Computed values

According to vdW-DF-cx, Al1 Co2 [P6₃/mmc] (remark: doubtful: it includes the strain energy of another functional's geometry) has a formation energy of -0.19 eV per atom.
At the DFT-LDA level, Al1 Mo1 Ni1 Ta1 [F-43m] shows a formation energy of -0.15 eV per atom.
According to GGA-PBEsol, B3 Ba2 N6 Na1 Sr2 [Fmmm] has a formation energy of -1.08 eV per atom.
According to GGA-PBEsol, Cd3 In1 La2 Pt4 [P-4m2] has a formation energy of -0.55 eV per atom.
At the rMS-RPBEl level, AgVS2 [P63/mmc] shows a formation energy of -0.49 eV per atom.
According to r²SCAN, Ga1 Mg3 Sn4 Sr2 [P-4m2] has a formation energy of -0.42 eV per atom.
According to DFT-LDA, BaPb2Ag3O6 [C2/m] has a formation energy of -1.20 eV per atom.
According to GGA-PBEsol, Co3Ru2Si5 [C2/m] has a formation energy of -0.56 eV per atom.
According to GGA-PBEsol, SnPb14Si [R3m] has a formation energy of 0.33 eV per atom.
According to HSE, Ru2 Sc1 Ti2 V2 Zr1 [P-4m2] has a formation energy of -0.57 eV per atom.
At the mBEEF level, Cu1 In3 Nd1 [I4mm] (remark: doubtful: it includes the strain energy of another functional's geometry) shows a formation energy of -0.43 eV per atom.
At the HSE level, Cs3RhF6 [Fm-3m] shows a formation energy of -2.53 eV per atom.
At the r²SCAN level, C1 Hf2 Hg1 [Cmcm] shows a formation energy of -0.75 eV per atom.
At the r2SCAN+rVV10 level, K3NaNb4O12 [Im-3m] shows a formation energy of -2.86 eV per atom.
According to r2SCAN+SOC, In6 Si1 Sr2 [P-3m1] has a formation energy of -0.32 eV per atom.
At the rSCAN level, zinc-blende ZnSe (started as R3m) (remark: doubtful: it includes the strain energy of another functional's geometry) shows a formation energy of -0.85 eV per atom. In experiments on it, the formation enthalpy is -170.5 kJ/mol (α, 298.15 K, third-law evaluation, transpiration vapour pressure).
At the rMS-RPBEl level, Hg3 Pb3 S2 Se4 [Cm] (remark: doubtful: it includes the strain energy of another functional's geometry) shows a formation energy of -0.22 eV per atom.
According to PET-MAD-S 1.6 (machine-learned potential), Cu3 Ta1 Ti2 [Cmmm] has a formation energy of 0.01 eV per atom.
At the MACE-MPA-0 (machine-learned potential) level, Cu1 In1 Se3 Zn1 [Cm] shows a formation energy of -0.51 eV per atom.
According to PET-OMat-S (machine-learned potential), Au3 Nb1 Ni1 [C2/c] has a formation energy of -0.06 eV per atom.
According to rev-vdW-DF2, Ge2SeTe [Cm] has a formation energy of -0.12 eV per atom.
According to GGA-PBEsol, Co2 Ni4 Pd1 Pt1 [P-4m2] has a formation energy of -0.01 eV per atom.
According to vdW-DF2, Fe3 Ta2 V1 [R-3m] has a formation energy of -0.22 eV per atom.
According to GGA-PBEsol, ordered Cd₀.₂Hg₀.₆Mg₀.₂Se [Imm2] has a formation energy of -0.47 eV per atom.
At the MACE-MPA-0 (machine-learned potential) level, MgPb3Se2Te2 [Cmmm] shows a formation energy of -0.59 eV per atom.
At the GGA-PBEsol level, Nb2 Pt1 Zr3 [Cmmm] shows a formation energy of -0.31 eV per atom.
At the r²SCAN level, Ca2 Lu2 O5 [P4/mmm] shows a formation energy of -3.21 eV per atom.
According to DFT-LDA, Ag1 Ru1 [R-3m] (remark: doubtful: it includes the strain energy of another functional's geometry) has a formation energy of 0.56 eV per atom.
At the vdW-DF3-opt1 level, Se1 Sn1 Te1 [I2₁2₁2₁] (remark: doubtful: it relaxed to a cell whose proportions differ from the given one's by over 8%) shows a formation energy of -0.16 eV per atom.
According to HSE, Cu2 Mo1 [I4/mmm] has a formation energy of 0.27 eV per atom.
At the r²SCAN level, Ag1 As1 Na2 S3 Se1 [Cm] shows a formation energy of -0.61 eV per atom.
According to rev-vdW-DF2, S6 Sn2 Zr1 [P-31m] has a formation energy of -0.83 eV per atom.